Simulation summary

formula	case	method	remark	result
two H on one O site, (2H)_O, in amorphous InGaZnO4 with a low density of 4.75 g/cm³	averaged over sites	DD-PBE0 + transition-state theory with r²SCAN prefactors	a learned potential made the glass; not checked against measurements	log10(k/s⁻¹) of the lowest-barrier metal-to-metal H hop at 100 °C, q = 0 3.9; log10(k/s⁻¹) of the lowest-barrier metal-to-metal H hop at 250 °C, q = 0 6.5; log10(k/s⁻¹) of the lowest-barrier metal-to-metal H hop at 400 °C, q = 0 8.0
interstitial H2 in a-InGaZnO with In:Ga:Zn = 3:2:1	mean across sites adjacent to voids	HSE06 (relaxed in HSE06) + transition-state theory with r²SCAN prefactors	a learned potential made the glass; not checked against measurements	log10 of the lowest-barrier reaction rate (per second) from H2 to metal-bound H and hydroxyl at 100 °C in charge state 0 5.4; log10 of the lowest-barrier reaction rate (per second) from H2 to metal-bound H and hydroxyl at 250 °C in charge state 0 7.3; log10 of the lowest-barrier reaction rate (per second) from H2 to metal-bound H and hydroxyl at 400 °C in charge state 0 8.4
H_O (one H on an O site) in amorphous In-Ga-Zn oxide with In:Ga:Zn = 5:1:3	averaged over sites	DD-PBE0 + transition-state theory with r²SCAN prefactors	a learned potential made the glass; not checked against measurements; in r2SCAN it would probably ionise first at some sites	log₁₀ Γ (Γ in s⁻¹), minimum-barrier hop from metal-bonded H to hydroxyl, charge +1, T = 100 °C -3.4; log₁₀ Γ (Γ in s⁻¹), minimum-barrier hop from metal-bonded H to hydroxyl, charge +1, T = 250 °C 1.3; log₁₀ Γ (Γ in s⁻¹), minimum-barrier hop from metal-bonded H to hydroxyl, charge +1, T = 400 °C 4.0